DFT results

formula  system  theory  remark  result
Si$_4$O$_5$N$_2$/Si(001)  Si atom (bonded to 4 Si at 2.34 to 2.37 Å; 2.6 Å from the defect's centre; 7.5 Å into the Si from the other interface) at interstitial H (charge -1; 7.9 Å into the Si from the interface) in a stack  HSE06 ΔSCF  atoms' shifts narrowly missed their lab check; one small model of the interface; the frozen core made Si's shifts 12% too large in test molecules  Si 2p core-level shift relative to the mean binding energy inside defect-free Si -0.57 eV
nitrided SiO2 on the polar faces of 4H-SiC  Si atom (bonded to 1 H at 1.47 Å, 3 O at 1.71 to 1.75 Å and 1 N at 1.89 Å; bonded to the added H; 2.4 Å into the amorphous SiO2 from the interface at the Si face (0001) of 4H-SiC) at interstitial H (charge -1; 2.1 Å into the amorphous SiO2 from the interface at the Si face (0001) of 4H-SiC) in a stack  HSE06 ΔSCF  atoms' shifts narrowly missed their lab check; one small model of the interface; the frozen core made Si's shifts 12% too large in test molecules; includes this model's interface dipole  Si 2p core-level shift (CLS) referenced to the average binding energy inside the 4H-SiC with the defect absent 0.23 eV
SiO$_2$/Si(110)  Si atom (bonded to 3 O at 1.62 to 1.65 Å and 1 Si at 2.43 Å; 1.4 Å from the defect's centre; 4.4 Å into the amorphous SiO2 from the interface) at an O vacancy (charge 0; 3.4 Å into the amorphous SiO2 from the interface) in a stack  PBEsol ΔSCF on HSE06 geometries  atoms' shifts narrowly missed their lab check; one small model of the interface; the frozen core made Si's shifts 12% too large in test molecules; includes this model's interface dipole  Si 2p core-level shift relative to the mean binding energy inside defect-free Si 3.01 eV; initial-state contribution to the Si 2p core-level shift relative to the mean line position inside the defect-free Si 1.16 eV; Si 2p XPS shift, screening part (ref. average peak position inside defect-free silicon) 1.85 eV
SiO$_2$/GaN(1$\bar{1}$00)  Si atom (bonded to 1 H at 1.44 Å and 3 O at 1.59 to 1.60 Å; bonded to the added H; 1.9 Å into the amorphous SiO2 from the interface) at an N vacancy with added 2 H (charge 0; spin moment 1 μB; 0.3 Å into the amorphous SiO2 from the interface) in a stack  HSE06 ΔSCF  atoms' shifts narrowly missed their lab check; one small model of the interface; the mean of any spin-split line; atoms move off their sites; a lower structure may be missing; the frozen core made Si's shifts 12% too large in test molecules  XPS binding-energy shift of Si 2p from the same atom's defect-free value -0.27 eV